Calculated properties

With r2SCAN+rVV10, we obtain for a surface Cu atom (bonded to 9 Cu, and to 2 Ge of the adsorbate; 0.2 Å above the adsorbate-free surface's top heavy atom) beside intact adsorbed Ge2H6 on adsorbate-free Cu (111) facet (adsorbate coverage of 1.14 per nm²) (remark: partly dissociated, with a bond stretched by over 18%; at best metastable, as a reacted form is lower) a shortest bond length Cu-Cu of 2.54 Å, a longest bond length Cu-Cu of 2.66 Å, a shortest bond length Cu-Ge (to the adsorbate) of 2.43 Å and a longest bond length Cu-Ge (to the adsorbate) of 2.44 Å.